DFT results

With r2SCAN+rVV10, we obtain for the (110) PbLiRbO3 surface [P21/m, #11] a surface energy of 0.77 J/m2.
With r2SCAN, we obtain for the (10-11) lithium hexahydroxostannate surface [P-31m, #162] (remark: perhaps lowered by a distortion) a surface energy of 0.18 J/m2.
With r2SCAN, we obtain for the (10-12) IrRu surface [P-6m2, #187] a surface energy of 3.17 J/m2.
Calculations on the (10-10) Ni5Y surface [P6/mmm, #191] with r2SCAN yield a surface energy of 2.08 J/m2.
With r2SCAN+rVV10, we obtain for the (012) fluorophenol surface [P21, #4] a surface energy of 0.16 J/m2.
With r2SCAN, we obtain for the (11-20) surface of SrPt2B [P6222] a surface energy of 1.03 J/m2.
Calculations on the (20-21) RuScGe surface [P-62m, #189] with r2SCAN yield a surface energy of 1.94 J/m2.
Calculations on the (101) GaCo2Fe8 surface [C2/m, #12] with r2SCAN yield a surface energy of 2.42 J/m2.